Crystal; Space group; System; Functional; Remark; Result
LaRh3Ga2; P6/mmm; r2SCAN structure; r²SCAN; -; mean Fermi velocity 6.67 ×10⁵ m/s
nitrogen-on-oxygen substitutional defect in amorphous indium-gallium-zinc oxide (In:Ga:Zn molar ratio of 2:3:1); -; O site, d(Ga–O) = 1.84, 1.87 Å and d(In–O) = 2.07 Å in the defect-free cell; r²SCAN; "a learned potential made the glass; not checked against measurements, and a related check on crystals missed; the RPA puts such levels lower in energy; one site in one model"; transition level below conduction band (+1/-1) 1.09 eV
ScAl7N8; No. 8; Fe_{Sc}, ordered alloy, at the chemical-potential limit that minimizes the defect formation energy, μ_Fe = 0 eV and μ_Sc = -3.33 eV referenced to the elements; r2SCAN with HSE06 band edges; "the host itself is unstable; the chemical potentials are unsure; not checked against measurements"; "formation energy with Fermi level at valence band top (charge +2) -1.86 eV; formation energy with Fermi level at valence band top (charge +1) -1.20 eV; formation energy with Fermi level at valence band top (charge 0) -0.01 eV; formation energy with Fermi level at valence band top (charge -1) 3.91 eV; formation energy with Fermi level at valence band top (charge -2) 9.52 eV; formation energy with Fermi level in mid gap -0.01 eV"
α-cristobalite SiO2(101) with 4.9 single silanols per nm²; -; "reaction O-AlMe2* + N2H4 → O-AlMe(NHNH2)* + CH4 (co-reactant's ligand exchange; following O-H* + AlMe3 → O-AlMe2* + CH4; the grafted Al is bonded to one O and one OH of the surface), 1.63 nm² cell"; r2SCAN+rVV10; -; "Bader charge of the reacting O atom at the transition state -1.54 e; Bader charge of the reacting Al atom at the transition state 2.49 e; Bader charge of the reacting C atom at the transition state -0.66 e; Bader charge of the reacting N atom at the transition state -0.99 e"